Computed values

transition-state theory on r2SCAN+rVV10 predicts that the reaction Al-O + HF → Al-F + H-O of one molecule with one Al-O bond in Al2SiO5 in non-crystalline form (one typical bond, r = 1.75 Å, θ(Al–O–Al) = 93°/146° to it, nearest neighbors of attacked Al: 4 O, of leaving O: 3 Al) (remark: not checked against measurements; a learned potential made the glass; other bonds change too; rough, as the saddle's unstable mode wasn't resolved; a higher saddle may lie on the way; no tunnelling or back reaction) has a base-10 logarithm of the ZPE-inclusive rate prefactor in s⁻¹ at 25 °C of 13.1, a base-10 logarithm of the ZPE-inclusive rate prefactor in s⁻¹ at 400 °C of 12.8 and a base-10 logarithm of the ZPE-inclusive rate prefactor in s⁻¹ at 900 °C of 12.8. ωB97M-V//PBE0-D3(BJ) predicts that the gas-phase reaction [ZnCl(OMe)]2 → 2 ZnCl(OMe) (remark: not checked against measurements) has an enthalpy of dissociation at 298 K of 188.0 kJ mol⁻¹, a ΔGr at 298 K and 1 bar of 137 kJ mol⁻¹, a ΔGr at 500 K and 1 bar of 100 kJ mol⁻¹ and a ΔGr at 700 K and 1 bar of 62 kJ mol⁻¹. r2SCAN+rVV10 gives a freestanding (111)-oriented ZrO2 thin film 5 cation layers thick, cut from the ferroelectric orthorhombic Pca2_1 phase (polar axis c, with 1 × (O²⁻ added on the positive face and O²⁻ taken off on the negative face) per 46 Å² cell) (remark: not checked against measurements; includes the effect of the field from its faces' net charge) a surface excess energy per unit area relative to the parent crystal, averaged over both sides of 1.554 J m-2, a relative energy ΔE referenced to monoclinic P21/c bulk of 478.7 meV per cation and a formation energy per surface charge pair, referenced to the bare film (negative values are favorable) of -0.197 eV. r2SCAN-D4/SMD//B3LYP-D4 predicts that the reaction of Si(OSiH3)2(OH)–OSiH3 (model compound for SiO2) with H3PO4 and the H3O⁺ ion that cleaves the Si–O linkage in water (associative route in 1 M pre-associated etchant with 3 extra explicit solvent waters) (remark: this method missed its lab check; the change with temperature is unreliable) has a per-bond log10 TST rate (rate in s⁻¹) for 1 M preassociated etchant at T = 80 °C of 1.5 and a per-bond log10 TST rate (rate in s⁻¹) for 1 M preassociated etchant at T = 160 °C of 1.5.